Calculated properties

formula	space group	functional	result
MgGe(BO3)2	R-3	r2SCAN meta-GGA	mean vibrational wavenumber of the Mg sublattice 303 cm⁻¹; mean vibrational wavenumber of the Ge sublattice 284 cm⁻¹; mean vibrational wavenumber of the B sublattice 912 cm⁻¹; mean vibrational wavenumber of the O sublattice 561 cm⁻¹
Na2PtTeO6	P-31c, #163	r2SCAN meta-GGA	mean vibrational wavenumber of the Na sublattice 204 cm⁻¹; mean vibrational wavenumber of the Pt sublattice 202 cm⁻¹; mean vibrational wavenumber of the Te sublattice 249 cm⁻¹; mean vibrational wavenumber of the O sublattice 472 cm⁻¹
MgCoGaO4	P4_122, #91	r2SCAN+U	mean vibrational wavenumber of the Mg sublattice 374 cm⁻¹; mean vibrational wavenumber of the Co sublattice 350 cm⁻¹; mean vibrational wavenumber of the Ga sublattice 250 cm⁻¹; mean vibrational wavenumber of the O sublattice 517 cm⁻¹
ScMnSi	P-62m, #189	r2SCAN meta-GGA	mean vibrational wavenumber of the Sc sublattice 207 cm⁻¹; mean vibrational wavenumber of the Mn sublattice 185 cm⁻¹; mean vibrational wavenumber of the Si sublattice 287 cm⁻¹
Cu4O(PO4)2	Pnma, #62	r2SCAN meta-GGA	mean vibrational wavenumber of the Cu sublattice 194 cm⁻¹; mean vibrational wavenumber of the P sublattice 630 cm⁻¹; mean vibrational wavenumber of the O sublattice 505 cm⁻¹
WMn2B4	Immm	r2SCAN meta-GGA	mean vibrational wavenumber of the W sublattice 157 cm⁻¹; mean vibrational wavenumber of the Mn sublattice 257 cm⁻¹; mean vibrational wavenumber of the B sublattice 604 cm⁻¹
L12 TiRh3	-	r2SCAN meta-GGA	mean vibrational wavenumber of the Ti sublattice 193 cm⁻¹; mean vibrational wavenumber of the Rh sublattice 168 cm⁻¹
CaMgGe	Pnma, #62	r2SCAN meta-GGA	mean vibrational wavenumber of the Ca sublattice 160 cm⁻¹; mean vibrational wavenumber of the Mg sublattice 223 cm⁻¹; mean vibrational wavenumber of the Ge sublattice 135 cm⁻¹
MgSeO4	Pnma, #62	r2SCAN meta-GGA	mean vibrational wavenumber of the Mg sublattice 289 cm⁻¹; mean vibrational wavenumber of the Se sublattice 348 cm⁻¹; mean vibrational wavenumber of the O sublattice 472 cm⁻¹
GaS	R3m	r2SCAN+rVV10	mean vibrational wavenumber of the Ga sublattice 177 cm⁻¹; mean vibrational wavenumber of the S sublattice 270 cm⁻¹
Sc2S3	R-3, #148	r2SCAN meta-GGA	mean vibrational wavenumber of the Sc sublattice 209 cm⁻¹; mean vibrational wavenumber of the S sublattice 238 cm⁻¹
K2Sb4S7	C2/c	r2SCAN+rVV10	mean vibrational wavenumber of the K sublattice 110 cm⁻¹; mean vibrational wavenumber of the Sb sublattice 112 cm⁻¹; mean vibrational wavenumber of the S sublattice 213 cm⁻¹
Li2O	Pnma	r2SCAN meta-GGA	mean vibrational wavenumber of the Li sublattice 448 cm⁻¹; mean vibrational wavenumber of the O sublattice 370 cm⁻¹
Mn2CrV3(PO4)6	P1, #1	r2SCAN+U	mean vibrational wavenumber of the Mn sublattice 156 cm⁻¹; mean vibrational wavenumber of the Cr sublattice 320 cm⁻¹; mean vibrational wavenumber of the V sublattice 320 cm⁻¹; mean vibrational wavenumber of the P sublattice 641 cm⁻¹; mean vibrational wavenumber of the O sublattice 508 cm⁻¹
α-CaCr2O4	-	r2SCAN+U	mean vibrational wavenumber of the Ca sublattice 226 cm⁻¹; mean vibrational wavenumber of the Cr sublattice 323 cm⁻¹; mean vibrational wavenumber of the O sublattice 470 cm⁻¹
YZr5O12	P1	r2SCAN meta-GGA	mean vibrational wavenumber of the Y sublattice 185 cm⁻¹; mean vibrational wavenumber of the Zr sublattice 217 cm⁻¹; mean vibrational wavenumber of the O sublattice 428 cm⁻¹
Y2CSe	R-3m, #166	r2SCAN meta-GGA	mean phonon frequency 212 cm⁻¹; Debye temperature from the mean phonon frequency 408 K; widest gap in the phonon density of states 0 cm⁻¹; zero-point vibrational energy 39.5 meV/atom; specific isochoric heat capacity cv at T = 298 K 0.335 kJ/(kg K)
KLiHfCl6	P-31c	r2SCAN+rVV10	mean vibrational wavenumber of the K sublattice 114 cm⁻¹; mean vibrational wavenumber of the Li sublattice 242 cm⁻¹; mean vibrational wavenumber of the Hf sublattice 119 cm⁻¹; mean vibrational wavenumber of the Cl sublattice 165 cm⁻¹
MgMn5O8	I-4m2, #119	r2SCAN+U	mean vibrational wavenumber of the Mg sublattice 330 cm⁻¹; mean vibrational wavenumber of the Mn sublattice 263 cm⁻¹; mean vibrational wavenumber of the O sublattice 441 cm⁻¹
defect chalcopyrite CdGa2Te4	I-4	r2SCAN+rVV10	mean vibrational wavenumber of the Cd sublattice 96 cm⁻¹; mean vibrational wavenumber of the Ga sublattice 162 cm⁻¹; mean vibrational wavenumber of the Te sublattice 107 cm⁻¹
Ni3P	I-4	r2SCAN meta-GGA	mean vibrational wavenumber of the Ni sublattice 191 cm⁻¹; mean vibrational wavenumber of the P sublattice 336 cm⁻¹
Ag2Al2SeS3	C2, #5	r2SCAN meta-GGA	mean vibrational wavenumber of the Ag sublattice 68 cm⁻¹; mean vibrational wavenumber of the Al sublattice 323 cm⁻¹; mean vibrational wavenumber of the Se sublattice 154 cm⁻¹; mean vibrational wavenumber of the S sublattice 260 cm⁻¹
DyTiO3Cl	C2/m, #12	r2SCAN meta-GGA	mean vibrational wavenumber of the Dy sublattice 129 cm⁻¹; mean vibrational wavenumber of the Ti sublattice 312 cm⁻¹; mean vibrational wavenumber of the O sublattice 443 cm⁻¹; mean vibrational wavenumber of the Cl sublattice 172 cm⁻¹
YbMgNiH4	P213	r2SCAN meta-GGA	mean vibrational wavenumber of the Yb sublattice 67 cm⁻¹; mean vibrational wavenumber of the Mg sublattice 260 cm⁻¹; mean vibrational wavenumber of the Ni sublattice 188 cm⁻¹; mean vibrational wavenumber of the H sublattice 995 cm⁻¹
Zn3CoFe8O16	P-4m2, #115	r2SCAN+U	mean vibrational wavenumber of the Zn sublattice 184 cm⁻¹; mean vibrational wavenumber of the Co sublattice 211 cm⁻¹; mean vibrational wavenumber of the Fe sublattice 248 cm⁻¹; mean vibrational wavenumber of the O sublattice 444 cm⁻¹
Sr6FeIr2O12	C2/m, #12	r2SCAN+U	mean vibrational wavenumber of the Sr sublattice 134 cm⁻¹; mean vibrational wavenumber of the Fe sublattice 249 cm⁻¹; mean vibrational wavenumber of the Ir sublattice 203 cm⁻¹; mean vibrational wavenumber of the O sublattice 373 cm⁻¹
La2MnN3	Immm, #71	r2SCAN meta-GGA	mean phonon frequency 275 cm⁻¹; Debye temperature from the mean phonon frequency 528 K; widest gap in the phonon density of states 0 cm⁻¹; zero-point vibrational energy 51.2 meV/atom; specific isochoric heat capacity cv at T = 298 K 0.337 kJ/(kg K)
Cs2(N3)Br	P4/mbm, #127	r2SCAN+rVV10	mean vibrational wavenumber of the Cs sublattice 59 cm⁻¹; mean vibrational wavenumber of the N sublattice 610 cm⁻¹; mean vibrational wavenumber of the Br sublattice 71 cm⁻¹
Rb3Sc3HfSe8	R-3m	r2SCAN+rVV10	mean vibrational wavenumber of the Rb sublattice 80 cm⁻¹; mean vibrational wavenumber of the Sc sublattice 199 cm⁻¹; mean vibrational wavenumber of the Hf sublattice 103 cm⁻¹; mean vibrational wavenumber of the Se sublattice 141 cm⁻¹
FeOF3	P-1, #2	r2SCAN+U+rVV10	mean vibrational wavenumber of the Fe sublattice 268 cm⁻¹; mean vibrational wavenumber of the O sublattice 341 cm⁻¹; mean vibrational wavenumber of the F sublattice 307 cm⁻¹
Sr4OI6	P6_3mc, #186	r2SCAN+rVV10	mean vibrational wavenumber of the Sr sublattice 105 cm⁻¹; mean vibrational wavenumber of the O sublattice 328 cm⁻¹; mean vibrational wavenumber of the I sublattice 73 cm⁻¹
ZnNbF6	P312, #149	r2SCAN meta-GGA	mean vibrational wavenumber of the Zn sublattice 180 cm⁻¹; mean vibrational wavenumber of the Nb sublattice 247 cm⁻¹; mean vibrational wavenumber of the F sublattice 287 cm⁻¹